Calculated properties

| Compound | Space group | System | Theory | Remark | Lowest zone-centre optic mode frequency (negative when imaginary) [cm-1] |
|---|---|---|---|---|---|
| S3 Se2 Te1 Zn6 | P3m1 | (0001) biaxial strain, ε = +0.75% | DFT (r2SCAN) | - | 32.81 |
| Nb3SeS5 | R3 | - | GFN1-xTB (tight binding) | doubtful: it relaxed to a cell whose proportions differ from the given one's by over 8% | 35.06 |